Computed values

clean tungsten (110) surface, TaCl5 adsorbed on a full inhibitor layer of aniline (bound by aniline → C6H6N* + ½ H2; 2.0 per nm²), less one molecule per cell,, supercell area 1.48 nm², p_gas = 10 Pa; transition-state theory on r2SCAN+rVV10 (remark: not checked against measurements; with estimated vibrations); log10(equilibrium coverage) of the molecularly adsorbed species at 400 °C, as a fraction of sites and with reactions neglected: 0.0
amorphous Al2O3 with 7.2 OH per nm², trimethylgallium adsorbed on a full inhibitor layer of aniline (bound by aniline + OH* → C6H6N* + H2O; 4.5 per nm²), less one molecule per cell,, 1.11 nm² cell, gas at 10 Pa; transition-state theory on ωB97M-V//r2SCAN+rVV10 (remark: not checked against measurements; one patch of a glass that a learned potential made; the slab has a lower form; with estimated vibrations); log10(equilibrium coverage) of the molecularly adsorbed species at 250 °C, as a fraction of sites and with reactions neglected: -3.0